Within PET-OMat-S (machine-learned potential), a neutral Se interstitial (Se_{i}) in trigonal ordered WS0.25Se1.75 [P3m1] (36-atom cell, from the pure elements) (remark: doubtful: it includes the strain energy of another functional's geometry) is found to have a formation enthalpy of 3.38 eV. Within DFT (r2SCAN), a (010)-oriented monoclinic W2MoGeSi5 surface [Cm] (6.8 Å film) is found to have a work function Φ of 4.31 eV. Within HSE06@PBE, a 2D form of coccinite (HgI2) (5 layers) is found to have a theoretical bandgap energy of 2.18 eV. As measured, bulk HgI2 (tetragonal, P42/nmc) has a band gap of 2.15 eV. A neutral Zn vacancy (site 1 of 3) in MgCd3Zn4O8 [Cm] (32-atom cell, from the pure elements) was studied in DFT (PBEsol), where its formation enthalpy equals 5.65 eV. monoclinic Cr5Te3S5 [Cm] was studied in hybrid DFT (HSE06), where its total magnetic moment per atom equals 1.10 μB/atom. Within DFT (PBE), rhombohedral Co3PtSi4 [R3] is found to have a N(E) within ~0.4 eV of EF of 0.365 states/eV per atom. Within RPBE, a neutral vacancy on the C sublattice (V_{C}) (next to 3 Si and 1 Ti) in rhombohedral TiSiC2 [R3m] (under -1% of biaxial strain in the (0001) plane (on the ordered crystal's own axes), 64-atom cell, from the pure elements) (remark: doubtful: it includes the strain energy of another functional's geometry) is found to have a formation enthalpy of 2.16 eV. Within DFT (r2SCAN), trigonal ordered Al0.375In0.125Ga0.5As [P3m1] (remark: doubtful: it includes the strain energy of another functional's geometry) is found to have a formation energy of -0.49 eV/atom. A neutral B interstitial (B_{i}) in orthorhombic K3B2Ta2NbO12 [Amm2] (40-atom cell, from the pure elements) was studied in PW91 (remark: doubtful: it includes the strain energy of another functional's geometry), where its formation enthalpy equals 3.01 eV. Within SevenNet-0 (machine-learned potential), a (101)-oriented tetragonal BaCo2As2 surface [I4/mmm] (11.1 Å film) is found to have a surface energy γ of 0.67 J/m^2. Within DFT (PBEsol), Pt substituting for Ru in RuGe [Pm-3m] (1 in 16) (remark: doubtful) is found to have a M_tot per cell of 0.219 μB and a largest atomic spin magnetic moment of 0.075 μB. a (010)-oriented monoclinic Mg3ZnCd2Te6 surface [Cm] (20.4 Å film) was studied in DFT (r2SCAN), where its surface energy γ equals 0.34 J/m^2. tetragonal SrPbZrTiO6 [I-4] was studied in MACE-MPA-0 (machine-learned potential) (remark: doubtful: the cell and its end members may not have kept one structure), where its enthalpy of mixing ΔH_mix from the I4/m end members Sr2ZrTiO6 and Pb2ZrTiO6 equals -5.770 meV per atom. a (11-20)-oriented hexagonal AlB2 surface [P6/mmm] (9.0 Å film) was studied in PET-OMat-S (machine-learned potential), where its surface energy γ equals 2.04 J/m^2. Within DFT (PBE), cubic ZrNi4Zn [F-43m] is found to have a N(E) within ~0.4 eV of EF of 0.684 states/eV per atom. Within r2SCAN+D3(BJ), a (110)-oriented rocksalt TaC surface [Fm-3m] (4.7 Å film) is found to have a theoretical bandgap energy of 0.00 eV. Within LDA (VWN), a (001) film of Co (about 14 Å thick) is found to have a N(E) within ~0.2 eV of EF of 1.218 states/eV per atom, a spin polarisation near the Fermi level of -71.88 % and a largest atomic spin magnetic moment of 1.794 μB. A neutral C interstitial in Ba3Ca [P63/mmc] (24-atom cell) was studied in DFT (r2SCAN), where its N(E) within ~0.4 eV of EF equals 1.552 states/eV per atom. a (11-20)-oriented hexagonal NbVN2 surface [P-6m2] (8.6 Å film) was studied in DFT (PBEsol), where its surface energy γ equals 2.79 J/m^2. Within AM05, a (110)-oriented orthorhombic TiGeSi surface [F222] (6.4 Å film) is found to have a work function Φ of 4.52 eV. Within MACE-MPA-0 (machine-learned potential), a neutral Mo antisite on the Se site (Mo_{Se}) in a sheet of MoSSe (36-atom cell, from the pure elements) is found to have a formation enthalpy of 4.00 eV. Within PBE0@PBE, a (11-20)-oriented rhombohedral NaNbO3 surface [R3c] (5.4 Å film) is found to have an electron affinity (EA) of 1.20 eV. The (100) surface of In2GaP3 [Imm2] (8.1 Å film) was studied in RPBE (remark: doubtful: it includes the strain energy of another functional's geometry), where its surface energy γ equals 0.49 J/m^2. a (001)-oriented monoclinic PdNi surface [C2/m] (13.0 Å film) was studied in DFT (PBEsol), where its total magnetic moment per atom equals 0.54 μB/atom.